{"formula": "rhombohedral Ga3In2N5", "sg": "R-3m, #166", "xc": "DFT (PBE)", "density [g/cm³]": 7.656, "mean nearest-neighbour (NN) spacing [Å]": 2.197, "lattice constant a [Å]": 3.144, "c-axis lattice parameter [Å]": 38.69, "⟨d⟩ from the Ga site to its 6 NNs [Å]": 2.172}
{"formula": "orthorhombic HfSi2", "sg": "Fddd, #70", "xc": "DFT (PBEsol)", "density [g/cm³]": 8.247, "mean nearest-neighbour (NN) spacing [Å]": 2.620, "lattice constant a [Å]": 5.009, "unit-cell edge length b [Å]": 8.533, "c-axis lattice parameter [Å]": 8.844, "⟨d⟩ from the Hf site to its 10 NNs [Å]": 2.787, "measured": "HfSi2 (Cmcm): density 8.02 g/cm³"}
{"formula": "hexagonal MoSSe", "sg": "P-6m2, #187", "case": "ordered, space group P-6m2, 5% unlike pairs", "xc": "PBE+D3(BJ)", "density [g/cm³]": 6.202, "mean nearest-neighbour (NN) spacing [Å]": 2.454, "lattice constant a [Å]": 3.211, "c-axis lattice parameter [Å]": 24.82}
{"formula": "trigonal SnZnO2", "sg": "P3m1, #156", "xc": "DFT (PBE)", "density [g/cm³]": 5.449, "mean nearest-neighbour (NN) spacing [Å]": 2.095, "lattice constant a [Å]": 3.380, "c-axis lattice parameter [Å]": 13.31, "⟨d⟩ from the Sn site to its 4 NNs [Å]": 2.453}
{"formula": "Pb4C3Ge", "sg": "P63mc", "xc": "rev-vdW-DF2", "density [g/cm³]": 8.864, "mean nearest-neighbour (NN) spacing [Å]": 2.368, "lattice constant a [Å]": 3.888, "c-axis lattice parameter [Å]": 26.83, "first-shell ⟨d⟩ at the Pb site [Å]": 2.349}
{"formula": "monoclinic K2SiO3", "sg": "C2/c, #15", "xc": "DFT (PBE)", "density [g/cm³]": 2.275, "mean nearest-neighbour (NN) spacing [Å]": 1.990, "lattice constant a [Å]": 5.977, "unit-cell edge length b [Å]": 11.03, "c-axis lattice parameter [Å]": 7.088, "cell angle beta (conventional cell) [degrees]": 105.5, "measured": "K2SiO3 (orthorhombic): density 2.417 g/cm³"}
{"formula": "trigonal Mg4SSeTe2", "sg": "P3m1, #156", "xc": "DFT (PBE)", "density [g/cm³]": 3.269, "mean nearest-neighbour (NN) spacing [Å]": 2.622, "lattice constant a [Å]": 4.366, "c-axis lattice parameter [Å]": 14.26, "⟨d⟩ from the Mg site to its 4 NNs [Å]": 2.679}
{"formula": "antiperovskite Fe3RhN", "case": "(001) biaxial strain, ε = +1%", "xc": "DFT (PBE)", "density [g/cm³]": 8.194, "mean nearest-neighbour (NN) spacing [Å]": 2.085, "min. Fe–1NN distance [Å]": 1.909, "maximum first-shell Fe–neighbour separation r_max [Å]": 1.943, "strain component in the direction normal to (001) [%]": -0.781}
{"formula": "cubic GeCr2O4", "sg": "Fd-3m, #227", "xc": "DFT (PBE)", "remark": "not the ground state", "density [g/cm³]": 4.885, "mean nearest-neighbour (NN) spacing [Å]": 2.045, "lattice constant a [Å]": 8.682, "⟨d⟩ from the Cr site to its 6 NNs [Å]": 2.028}
{"formula": "NaPAsI", "sg": "P4mm", "xc": "DFT (PBEsol)", "density [g/cm³]": 3.664, "mean nearest-neighbour (NN) spacing [Å]": 2.591, "lattice constant a [Å]": 4.303, "c-axis lattice parameter [Å]": 6.261, "⟨d⟩ from the Na site to its 8 NNs [Å]": 3.218}
{"formula": "monoclinic Sc2Sb2SeTe5", "sg": "Cm, #8", "xc": "PBE+D3(BJ)", "density [g/cm³]": 5.947, "mean nearest-neighbour (NN) spacing [Å]": 2.853, "lattice constant a [Å]": 20.02, "unit-cell edge length b [Å]": 4.106, "c-axis lattice parameter [Å]": 7.187, "cell angle beta (conventional cell) [degrees]": 96.69}
{"formula": "rock salt GeTe", "xc": "DFT (PBEsol)", "density [g/cm³]": 6.463, "mean nearest-neighbour (NN) spacing [Å]": 2.952, "lattice constant a [Å]": 5.904, "⟨d⟩ from the Te site to its 6 NNs [Å]": 2.952, "measured": "density 6.16 g/cm³ (cubic, 298 K), a = 6.01 Å (rocksalt)"}
{"formula": "rock salt GaP", "sg": "Fm-3m, #225", "case": "1.5 GPa", "xc": "r²SCAN+rVV10", "density [g/cm³]": 5.114, "mean nearest-neighbour (NN) spacing [Å]": 2.538, "shortest Ga–X distance (X any atom) [Å]": 2.538, "measured": "GaP (cubic, F-43m) at ambient pressure: density 4.138 g/cm³ (300 K)"}
{"formula": "Na2PtH6", "sg": "Fm-3m", "case": "+1% biaxial strain in the (001) plane", "xc": "DFT (PBEsol)", "density [g/cm³]": 4.276, "mean nearest-neighbour (NN) spacing [Å]": 1.850, "min. H–1NN distance [Å]": 1.644, "maximum first-shell H–neighbour separation r_max [Å]": 1.644, "strain component in the direction normal to (001) [%]": -0.683}
{"formula": "cubic W", "sg": "Im-3m, #229", "xc": "DFT (PBEsol)", "density [g/cm³]": 19.40, "mean nearest-neighbour (NN) spacing [Å]": 2.734, "lattice constant a [Å]": 3.157, "⟨d⟩ from the W site to its 8 NNs [Å]": 2.734, "measured": "density 19.3 g/cm³ (bcc, wire), a = 3.16 Å (bcc, 298 K)"}
{"formula": "half-Heusler ZrNiSn", "case": "(001) biaxial strain, ε = +2%", "xc": "DFT (PBEsol)", "density [g/cm³]": 7.750, "mean nearest-neighbour (NN) spacing [Å]": 2.654, "min. Sn–1NN distance [Å]": 2.654, "maximum first-shell Sn–neighbour separation r_max [Å]": 2.654, "strain component in the direction normal to (001) [%]": -1.056, "measured": "unstrained ZrNiSn (MgAgAs type, F-43m): density 7.81 g/cm³ (X-ray density, X-ray powder diffraction)"}
{"formula": "GeSiO4", "sg": "Immm", "xc": "DFT (PBEsol)", "density [g/cm³]": 5.234, "mean nearest-neighbour (NN) spacing [Å]": 1.802, "lattice constant a [Å]": 6.112, "unit-cell edge length b [Å]": 6.119, "c-axis lattice parameter [Å]": 11.18}
{"formula": "rhombohedral BiAlO3", "xc": "DFT (PBE)", "density [g/cm³]": 8.228, "mean nearest-neighbour (NN) spacing [Å]": 1.985, "lattice constant a [Å]": 5.427, "c-axis lattice parameter [Å]": 13.48, "⟨d⟩ from the Al site to its 6 NNs [Å]": 1.950, "measured": "density 8.201 g/cm³ (perovskite, from unit-cell volume), a = 5.375, c = 13.393 Å (trigonal)"}
{"formula": "monoclinic ZrHf3O8", "sg": "Cm, #8", "xc": "DFT (PBEsol)", "density [g/cm³]": 7.527, "mean nearest-neighbour (NN) spacing [Å]": 2.050, "lattice constant a [Å]": 11.24, "unit-cell edge length b [Å]": 3.979, "c-axis lattice parameter [Å]": 7.959, "cell angle beta (conventional cell) [degrees]": 110.7}
{"formula": "tetragonal Sr2Fe2O5", "sg": "P4/mmm, #123", "case": "ferromagnetic (100) sheets with alternating magnetization", "xc": "DFT (PBE)", "density [g/cm³]": 5.252, "mean nearest-neighbour (NN) spacing [Å]": 2.044}
{"formula": "hexagonal TeSeO6", "sg": "P6/mmm, #191", "xc": "DFT-LDA", "density [g/cm³]": 4.733, "mean nearest-neighbour (NN) spacing [Å]": 1.842, "lattice constant a [Å]": 7.064, "c-axis lattice parameter [Å]": 7.370, "⟨d⟩ from the Te site to its 6 NNs [Å]": 1.885}
{"formula": "rhombohedral Zn2PI", "sg": "R-3m, #166", "xc": "DFT (PBEsol)", "density [g/cm³]": 5.903, "mean nearest-neighbour (NN) spacing [Å]": 2.615, "lattice constant a [Å]": 3.800, "c-axis lattice parameter [Å]": 19.47, "⟨d⟩ from the Zn site to its 3 NNs [Å]": 2.473}
{"formula": "orthorhombic KScTi2O6", "sg": "Amm2, #38", "xc": "DFT (PBEsol)", "density [g/cm³]": 3.909, "mean nearest-neighbour (NN) spacing [Å]": 1.962, "lattice constant a [Å]": 7.635, "unit-cell edge length b [Å]": 5.415, "c-axis lattice parameter [Å]": 5.668, "⟨d⟩ from the Sc site to its 5 NNs [Å]": 2.153}
{"formula": "rhombohedral BiAs", "sg": "R3m, #160", "xc": "DFT (r2SCAN)", "density [g/cm³]": 8.221, "mean nearest-neighbour (NN) spacing [Å]": 2.818, "lattice constant a [Å]": 4.193, "c-axis lattice parameter [Å]": 11.30, "⟨d⟩ from the Bi site to its 3 NNs [Å]": 2.818}